Simulation summary

Calculations on HfNi$_2$Si$_2$ in contact with Ge(111) with r2SCAN with HSE06 band edges (remark: this method failed its lab check) yield a Schottky barrier height for electrons of 0.64 eV and a Schottky barrier height for holes of 0.01 eV. With r2SCAN with HSE06 band edges, we obtain for ZrB$_2$ in contact with GaN(0001) (remark: this method failed its lab check) a Schottky barrier height for electrons of 1.80 eV and a Schottky barrier height for holes of 1.35 eV. Calculations on WGe$_2$ in contact with AlGaN$_2$(10$\bar{1}$0) with r2SCAN with HSE06 band edges (remark: this method failed its lab check) yield a Schottky barrier height for electrons of 1.56 eV and a Schottky barrier height for holes of 2.62 eV. With r2SCAN+rVV10 with HSE06 band edges, we obtain for a film of Ru(0001) on YVO$_4$(110) a Schottky barrier height for electrons of 0.59 eV. With r2SCAN+rVV10 with HSE06 band edges, we obtain for a film of Cu(111) on Sc$_2$Si$_2$O$_7$(110) a Schottky barrier height for electrons of 1.99 eV. Calculations on the 1L MoS$_2$–amorphous ZrO$_2$ interface with r2SCAN with hybrid band edges (remark: a learned potential made the glass; this method failed its lab check) yield a band offset CBM(ZrO$_2$) − CBM(MoS$_2$) of 1.768 eV and a band offset VBM(MoS$_2$) − VBM(ZrO$_2$) of 1.591 eV. With r2SCAN with HSE06 band edges, we obtain for GdSi$_2$ in contact with Si(100), with Zn segregated at the interface (remark: this method failed its lab check; 4f levels left out) a Schottky barrier height for electrons of 0.37 eV and a Schottky barrier height for holes of 0.75 eV. Calculations on Cu(111) (Fm$\bar{3}$m) on BiTaO$_4$(110) (Pnna) with r2SCAN+rVV10 with HSE06 band edges (remark: this method failed a lab check: a barrier's change between two metals on one substrate) yield a Schottky barrier height for electrons of 1.34 eV and a Schottky barrier height for holes of 2.88 eV.